Computed values

## Li12Fe16SiO32 [P-43m], ion: Li, by: vacancy, directions: 1
a learned potential (on structures that it relaxed and DFT didn't) results
MLIP migration energy for vacancy-mediated Li diffusion along the most favorable pathway: 0.22 eV

## BCo7Cs16Li16O32 [#1], ion: Li, by: vacancy, directions: 1
a learned potential (on structures that it relaxed and DFT didn't) results
MLIP migration energy for vacancy-mediated Li diffusion along the most favorable pathway: 0.86 eV